First-principles data

Al$_2$S$_2$Se (P$\bar{3}$m1, trigonal); PBE+D3(BJ); mean electron mass: 0.24 electron masses
La$_8$N$_4$S$_3$Se$_3$ (Pm, monoclinic), (001) biaxial strain, ε$_∥$ = -2.25%, ε$_⊥$ = 0; PBEsol; mean electron mass: 0.82 electron masses
ZrHfSi$_2$O$_8$ (I$\bar{4}$m2, tetragonal); PBEsol (remark: doubtful); mean electron mass: 1.91 electron masses
Na$_2$BiAsSnS$_6$ (P3, trigonal); r2SCAN; mean electron mass: 0.45 electron masses
potassium iodide (Pm$\bar{3}$m, cubic); LDA; mean electron mass: 0.27 electron masses [experiment: KI (phase not stated): electron mass 0.536 m_e (polaron mass, at 5 K or lower, cyclotron resonance)]
B1 lithium chloride; PBE; mean electron mass: 0.47 electron masses
CuZn2ScS4 (I-42m); PW91; mean electron mass: 0.74 electron masses
MoWSe$_2$Te$_2$ (P3m1, trigonal), (0001) biaxial strain, ε = -2%; MS2; mean electron mass: 0.48 electron masses
scandium sesquioxide (Ia$\bar{3}$, cubic), at the lattice parameters of In$_2$O$_3$; LDA; mean electron mass: 1.28 electron masses
AlIn4GaTe3Se3, sheet, +0.75% biaxial strain in its plane; r2SCAN; mean electron mass: 0.16 electron masses
Al4Te2SeS (Pm); PBE (remark: doubtful); mean electron mass: 0.54 electron masses
tetragonal LiH$_2$N, (110) biaxial strain, ε = -3%; PBEsol; mean electron mass: 0.55 electron masses
ZnMg$_2$CdS$_3$Se (Cm, monoclinic); PBEsol; mean electron mass: 0.19 electron masses
SnGeSi$_2$O$_8$ (Immm, orthorhombic); PBEsol+D3; mean electron mass: 0.30 electron masses
SnSi$_5$C$_6$ (C2, monoclinic), at 15 GPa; LDA; mean electron mass: 0.29 electron masses
rocksalt sodium bromide, at 3 GPa; r2SCAN; mean electron mass: 0.32 electron masses
AlScBiLaO$_6$ (P4$_2$/m, tetragonal); PBEsol; mean electron mass: 0.42 electron masses
monoclinic AlNbO4 (C2/m), +1% uniaxial strain along [001]; PBE; mean electron mass: 1.25 electron masses
tin(IV) oxide (P4$_2$/nmc, tetragonal); PBEsol; mean electron mass: 0.15 electron masses [experiment: SnO2 (rutile, P42/mnm): electron mass 0.24 m_e]
Cd$_3$MgS$_2$Se$_2$ (Amm2, orthorhombic); PBEsol; mean electron mass: 0.12 electron masses
palladium ditelluride, 2D form, both in-plane lattice constants changed by +2%; PBEsol (remark: doubtful); mean electron mass: 0.53 electron masses
potassium scandium hafnium oxide KScHf$_2$O$_6$ (I$\bar{4}$2m, tetragonal); r2SCAN (remark: doubtful); mean electron mass: 4.68 electron masses
α-caesium lead bromide, sheared by +4.5% between the [110] and [001] axes; GLLB-SC (remark: doubtful: the result may have an error that comes from the set-up or the analysis); mean electron mass: 0.26 electron masses
gallium aluminum arsenide Ga$_2$AlAs$_3$ (P3m1, trigonal), (0001) biaxial strain, ε = +1.2%; PBEsol; mean electron mass: 0.05 electron masses